We ran hybrid DFT (HSE06) on Al5SbTe2 [I-42m] and found that its computed bandgap is 0.96 eV.
When GeSi15C16 [I-43m] is calculated with hybrid DFT (HSE06), the computed bandgap is 2.25 eV.
When GaSi2AsTe6 [R3] is calculated with r²SCAN+rVV10, the computed bandgap is 0.56 eV.
When CsAlSi7Te12 [P1] is calculated with DFT (PBEsol), the computed bandgap is 1.71 eV.
When Be5Se4S [I-4m2, no. 119] is calculated with r²SCAN+rVV10, the computed bandgap is 3.05 eV.
We ran hybrid DFT (HSE06) on SmRh3O6 [C2/m] (remark: 4f levels left out) and found that its computed bandgap is 3.34 eV.
When Li6TeS2 [P-3m1, no. 164] is calculated with HSE06+D3, the computed bandgap is 2.54 eV.
We ran hybrid DFT (HSE06) on InSbS3 [Pnma, no. 62] and found that its computed bandgap is 2.29 eV.